Sc3MoO6 in R-3 was studied in r2SCAN+U, where its energy of a vacancy of O in a face equals 5.07 eV. Al2V4O9 in C2/c was studied in r2SCAN+U, where its energy of a vacancy of O in a face equals 5.09 eV. Within r2SCAN+U, YMoO3 in Pnma is found to have an energy of a vacancy of O in a face of 4.99 eV. Zn4V2O9 in P2_1 (element: O, face: (1 0 1)) was studied in r2SCAN+U, where its energy of a vacancy of O in a face equals 1.95 eV. Within r2SCAN, CaTi5O11 in Pnma is found to have an energy of a vacancy of O in a face of 5.70 eV. Within r2SCAN+U, HfVO4 in P2/c (element: O) is found to have an energy of a vacancy of O in a face of 4.13 eV. magnesium manganese orthosilicate olivine was studied in r2SCAN+U, where its energy of a vacancy of O in a face equals 5.52 eV. Within r2SCAN+U, Ba2V2O7 (barium divanadate) in P-1 is found to have an energy of a vacancy of O in a face of 4.52 eV. Within r2SCAN+U, Al2WO6 in P4_2/mnm (element: O) is found to have an energy of a vacancy of O in a face of 2.12 eV. MgVO3 in P-1 (element: O, face: (1 1 1)) was studied in r2SCAN, where its energy of a vacancy of O in a face equals 4.69 eV. MgTeO4 in P2/c was studied in r2SCAN, where its energy of a vacancy of O in a face equals 1.40 eV. NiV2Te2O10 in P-1 (element: O, u: V 2) was studied in r2SCAN+U with 2 eV on V, where its energy of a vacancy of O in a face equals 1.60 eV. Within r2SCAN+U, Na4Ni5O10 in P-1 is found to have an energy of a vacancy of O in a face of 1.92 eV. Within r2SCAN, CsUVO6 in P2_1/c is found to have an energy of a vacancy of O in a face of 4.00 eV. Mg8V5O16 in C2/m (element: O) was studied in r2SCAN+U, where its energy of a vacancy of O in a face equals 4.24 eV. double perovskite Ca2FeWO6 in P21/c (element: O, u: W 0) was studied in r2SCAN+U with 0 eV on W, where its energy of a vacancy of O in a face equals 5.07 eV.